Within PBEsol, BeZn3TeS3 [Ima2] is found to have a strong optical absorption onset E_onset at 10 μm⁻¹ of 3.180 eV, a reflectivity at 589 nm of 23.82 %, an index of refraction at 589 nm of 2.905, a k at 589 nm of 0.072, an index of refraction at 193 nm of 2.106 and a k at 193 nm of 2.352.